HSE06 ΔSCF on r2SCAN+rVV10 geometries run on hydroxylated anatase TiO2(001) at a terminal OH coverage of 4.7 nm⁻², surface Ti atom (bonded to 5 O, and to F of the adsorbate; 1.6 Å below the adsorbate-free surface's top heavy atom) beside intact adsorbed XeF2, θ = 0.78 nm⁻² (remark: its lab check passed, but had no case like this; the real surface's full reconstruction is left out; at best metastable, as a reacted form is lower; less sure for a transition metal in a compound) finished: ΔBE(Ti 2p3/2) vs. the substrate peak = -0.14 eV
r2SCAN ΔSCF on r2SCAN+rVV10 geometries run on clean TiN(100), surface Ti atom (bonded to 5 N, and to N of the adsorbate; level with the adsorbate-free surface's top heavy atom) beside the adsorbed product of the step SiH3(NSi2H6) → SiH3* + NSi2H6*, θ = 0.86 nm⁻² (remark: its lab check passed, but had no case like this; the program warned about the relaxation's electronic state; the product may have lower forms) finished: ΔBE(Ti 2p3/2) vs. the substrate peak = 0.17 eV, Ti 2p3/2 initial-state shift vs. the substrate line = 0.27 eV, final-state (screening) contribution to the Ti 2p3/2 binding energy shift from the substrate line = -0.10 eV